DFT results

Q: What does HSE06+BSE give for trigonal Sr$_{2}$MgH$_{6}$ [P-3m1, no. 164] (+1% axial strain in the [11-20] direction)?
A: The 589 nm refractive index with excitonic contributions included is 2.358.